Simulation summary

Crystal & Space group & System & Theory & Remark & Segregation energy per Fe atom from the bulk to the relaxed fracture surface (negative for an embrittler) [eV] & Relative change in relaxed work of separation with respect to the pure crystal [%] \\
\hline
Cu & Fm-3m, #225 & cleavage fracture on a (111) plane decorated with Fe_Cu substitutional defects, 4.52 Fe per nm² or 1 per 4 primitive cells of the plane, neutral cell, cut between atomic planes 2.06 Å apart & PBEsol on rescaled r2SCAN geometries & the same calculation in r2SCAN missed its lab check & 0.15 & 3.3 \\